Computed values

Compound	Symmetry	System	Method	Calculated band gap [eV]	experiment
Ba$_{2}$SiTe$_{4}$	Ama2, no. 40	-	DD-r2SCANH	2.4	-
Al$_{2}$BP$_{3}$(1 0 0)	Imm2, no. 44	9.0 Å thin film	HSE12s	1.5	-
Co4Pt5Zn	P4/mmm	-	hybrid DFT (HSE06)	0.0	-
C	Fd-3m	-	HSE06@PBE	5.3	band gap = 5.47 eV (diamond, undoped)
Cu3Sn	P63/mmc	-	DFT (PBEsol)	0.0	Cu3Sn (phase not stated): band gap = 0 eV (a metal, no gap)
InAlPAs	Cm	(010) surface, 6.1 Å film	hybrid DFT (HSE06)	1.2	-
La$_{3}$Pt$_{2}$NiSn$_{3}$	-	(10$\bar{1}$0)-oriented film, ca. 13 Å thick, in the ordered crystal's own setting, outermost La sites occupied by Lu	hybrid DFT (HSE06)	0.0	-
Hg$_{3}$S$_{2}$Se(0 1 0)	Cc, no. 9	12.7 Å thin film	r2SCAN+D3(BJ)-ATM	0.6	-